DFT results

amorphous Ga-Zn oxide (Ga:Zn = 5:1), O atom (bonded to 3 Ga at 1.85 to 1.91 Å) (the higher in coupling of 2 such), defect-free, quenched sample 5
functional: HSE06 on r2SCAN geometries
remark: such values missed their lab check; a learned potential made the glass
¹⁷O quadrupolar coupling constant C_Q: 6.48 MHz

a-InGaZnO (In:Ga:Zn = 1:1:2), O atom (bonded to 1 Ga and 3 Zn; 3.41 Å from the defect) at an O vacancy holding one H (charge -1; as H on metal; the missing O was bonded to 2 Ga and 1 Zn; nearest metals Ga at 1.5 Å, Ga at 1.7 Å, Zn at 2.1 Å, Zn at 3.2 Å and Zn at 3.4 Å)
functional: HSE06 on r2SCAN geometries
remark: such values missed their lab check; a learned potential made the glass; metals trap two of the electrons, and in HSE06 such forms are almost never as stable as charge +1
¹⁷O quadrupolar coupling constant C_Q: -2.19 MHz

a-InGaZnO (In:Ga:Zn = 1:2:1), O atom (bonded to 1 In and 2 Ga at 1.82 to 2.26 Å), quenched sample no. 6, free of defects
functional: HSE06 on r2SCAN geometries
remark: such values missed their lab check; a learned potential made the glass
¹⁷O quadrupolar coupling constant C_Q: 5.53 MHz

amorphous gallium-zinc oxide (1:5 Ga:Zn), O atom (bonded to 1 Ga and 2 Zn at 1.81 to 1.98 Å), quenched sample no. 6, free of defects
functional: HSE06 on r2SCAN geometries
remark: such values missed their lab check; a learned potential made the glass
¹⁷O quadrupolar coupling constant C_Q: 4.03 MHz

amorphous In-Zn oxide (In:Zn = 1:2), O atom (bonded to 1 In and 3 Zn; 3.81 Å from the defect) at an O vacancy (charge +2; the missing O was bonded to 2 In and 2 Zn; nearest metals In at 2.4 Å, In at 2.4 Å, Zn at 2.5 Å, Zn at 2.5 Å and Zn at 2.8 Å)
functional: HSE06 on r2SCAN geometries
remark: such values missed their lab check; a learned potential made the glass; includes a lasting rearrangement of the glass
¹⁷O quadrupolar coupling constant C_Q: -2.21 MHz

amorphous indium-gallium oxide (1:1 In:Ga), O atom (bonded to 1 In and 2 Ga; 1.59 Å from the defect) at interstitial H (charge +1; as a hydroxyl; nearest metals Ga at 2.4 Å, In at 2.6 Å, In at 2.6 Å, In at 2.7 Å and In at 2.9 Å)
functional: LAK on r2SCAN geometries
remark: such values missed their lab check; a learned potential made the glass
¹⁷O quadrupolar coupling constant C_Q: 2.92 MHz

a-InGaZnO (In:Ga:Zn = 4:1:1), O atom (bonded to 3 In; 3.16 Å from the defect) at an O vacancy holding one H (charge +1; as H on metal; the missing O was bonded to 4 In; nearest metals In at 2.1 Å, In at 2.2 Å, In at 2.3 Å, In at 2.8 Å and In at 3.8 Å)
functional: r²SCAN
remark: such values missed their lab check; a learned potential made the glass
¹⁷O quadrupolar coupling constant C_Q: 5.26 MHz
quadrupolar asymmetry: 0.32

amorphous indium-gallium oxide (1:5 In:Ga), O atom (bonded to 1 In and 2 Ga at 1.80 to 2.23 Å), quenched sample no. 4, free of defects
functional: r²SCAN
remark: such values missed their lab check; a learned potential made the glass
¹⁷O quadrupolar coupling constant C_Q: 5.08 MHz
quadrupolar asymmetry: 0.63

amorphous In-Ga-Zn oxide (In:Ga:Zn = 3:1:1), O atom (bonded to 1 In, 1 Ga and 2 Zn; to 1 In, 1 Ga and 1 Zn without the defect; 3.18 Å from the defect) at interstitial H (charge +1; as a hydroxyl; nearest metals Ga at 2.4 Å, In at 2.6 Å, In at 2.7 Å, Zn at 2.8 Å and In at 3.0 Å)
functional: LAK on r2SCAN geometries
remark: such values missed their lab check; a learned potential made the glass
¹⁷O quadrupolar coupling constant C_Q: -3.72 MHz

amorphous gallium-zinc oxide (2:1 Ga:Zn), O atom (bonded to 2 Ga and 1 Zn; 2.66 Å from the defect) at interstitial H (charge +1; as a hydroxyl; nearest metals Zn at 2.4 Å, Ga at 2.5 Å, Ga at 2.8 Å, Ga at 2.8 Å and Ga at 2.9 Å)
functional: r²SCAN
remark: such values missed their lab check; a learned potential made the glass; includes a lasting rearrangement of the glass; the sign means little, as η is near 1
¹⁷O quadrupolar coupling constant C_Q: 4.87 MHz
quadrupolar asymmetry: 0.94

a-InGaZnO (In:Ga:Zn = 3:2:1), O atom (bonded to 2 In and 1 Ga; 2.66 Å from the defect) at an O vacancy holding one H (charge -1; as H on metal; the missing O was bonded to 1 In, 2 Ga and 1 Zn; nearest metals Ga at 1.8 Å, In at 1.9 Å, Ga at 2.3 Å, Zn at 2.3 Å and Ga at 3.5 Å)
functional: LAK on r2SCAN geometries
remark: such values missed their lab check; a learned potential made the glass; metals trap two of the electrons, and in HSE06 such forms are almost never as stable as charge +1
¹⁷O quadrupolar coupling constant C_Q: 4.96 MHz

a-InGaZnO (In:Ga:Zn = 2:1:3), O atom (bonded to 2 In and 1 Ga; 2.86 Å from the defect) at an O vacancy holding two H (charge 0; as two H on metals; the missing O was bonded to 3 In and 1 Zn; nearest metals In at 2.0 Å, In at 2.1 Å, Zn at 2.5 Å, In at 2.6 Å and Zn at 3.2 Å)
functional: r²SCAN
remark: such values missed their lab check; a learned potential made the glass
¹⁷O quadrupolar coupling constant C_Q: 4.39 MHz
quadrupolar asymmetry: 0.66

amorphous indium-zinc oxide (1:5 In:Zn), O atom (neighbours Zn at 1.96 Å (which has 4 O), Zn at 2.01 Å (4 O), Zn at 2.04 Å (4 O), In at 2.17 Å (3 O); 2.91 Å from the defect) at an O vacancy (charge 0; the missing O was bonded to 2 In and 2 Zn; nearest metals In at 1.7 Å, Zn at 1.9 Å, Zn at 2.1 Å, In at 2.9 Å and Zn at 3.2 Å)
functional: HSE06 on r2SCAN geometries
remark: such values missed their lab check; a learned potential made the glass; it may ionize in a larger cell
¹⁷O quadrupolar coupling constant C_Q: -0.86 MHz
quadrupolar asymmetry: 0.42

a-InGaZnO (In:Ga:Zn = 2:3:1), O atom (bonded to 1 In and 2 Ga; 2.53 Å from the defect) at interstitial H (charge -1; as H on metal; nearest metals In at 1.9 Å, In at 2.0 Å, Ga at 3.0 Å, Ga at 3.2 Å and In at 3.4 Å)
functional: HSE06 on r2SCAN geometries
remark: such values missed their lab check; a learned potential made the glass; the structure isn't a minimum in HSE06; usually not the lowest form at this charge; the sign means little, as η is near 1
¹⁷O quadrupolar coupling constant C_Q: 4.59 MHz

amorphous In-Ga oxide (In:Ga = 1:2), O atom (bonded to 2 In and 2 Ga; 2.68 Å from the defect) at an O vacancy holding one H (charge -1; as H on metal; the missing O was bonded to 3 Ga; nearest metals Ga at 1.9 Å, Ga at 2.2 Å, Ga at 2.5 Å, Ga at 2.5 Å and Ga at 2.9 Å)
functional: LAK on r2SCAN geometries
remark: such values missed their lab check; a learned potential made the glass; metals trap two of the electrons, and in HSE06 such forms are almost never as stable as charge +1; includes a lasting rearrangement of the glass
¹⁷O quadrupolar coupling constant C_Q: -1.77 MHz

amorphous In-Zn oxide (In:Zn = 1:1), O atom (bonded to 1 In and 3 Zn; to 1 In and 2 Zn without the defect; 3.88 Å from the defect) at interstitial H (charge -1; as a hydroxyl; nearest metals Zn at 2.3 Å, In at 2.5 Å, Zn at 2.5 Å, Zn at 2.7 Å and In at 3.0 Å)
functional: LAK on r2SCAN geometries
remark: such values missed their lab check; a learned potential made the glass; it may ionize in a larger cell; metals trap two of the electrons, and in HSE06 such forms are almost never as stable as charge +1; includes a lasting rearrangement of the glass
¹⁷O quadrupolar coupling constant C_Q: -3.61 MHz